Computed values

crystal & symmetry & system & functional & result \\
\hline
CoBr2 & - & sheet, +0.8% uniaxial strain along a shortest lattice vector & revPBE & largest on-site spin moment 2.484 μ_B; strain energy per atom -0.556 meV/atom; σ$_{2D}$ (uniaxial, tensile positive) 0.213 N/m \\
In2AlN3 & Cmc21 & -2.4% biaxial strain in the (100) plane & revPBE+D3(BJ) & mean atomic volume 13.4 Å³ per atom \\